Computed values

(100) Hf1 Si1 Ti1 surface (space group P4/nmm), 11.2 Å thick by r²SCAN+SOC -> density of states within about 0.2 eV of the Fermi energy 1.010 states/eV per atom
(11-20) Ag1 Au2 Ga2 Sc1 surface (space group P-3m1), 4.4 Å thick by DFT (PBEsol) -> density of states within about 0.2 eV of the Fermi energy 0.620 states/eV per atom
(100) Mo1 Nb3 Ta1 surface (space group P-1), 10.3 Å thick by r²SCAN+SOC -> density of states within about 0.2 eV of the Fermi energy 0.997 states/eV per atom
Cu1 Ga1 Hf2 (space group Fm-3m) by mBEEF -> density of states within about 0.2 eV of the Fermi energy 0.324 states/eV per atom, average v_F 3.527 10⁵ m/s
(100) Ge2 Nb2 Ta1 surface (space group P4/mbm), 3.4 Å thick by WC -> density of states within about 0.2 eV of the Fermi energy 1.043 states/eV per atom
Hf1 Se2 Ta1 Te2 (space group Cm) by HSE03 -> density of states within about 0.2 eV of the Fermi energy 0.383 states/eV per atom
(110) Mo2 Nb1 Ti1 surface (space group Fm-3m), 4.5 Å thick by DFT (PBEsol) -> density of states within about 0.2 eV of the Fermi energy 1.414 states/eV per atom
(110) Ca1 La1 Zn1 surface (space group I4mm), 12.7 Å thick by DFT (r2SCAN) -> density of states within about 0.2 eV of the Fermi energy 0.953 states/eV per atom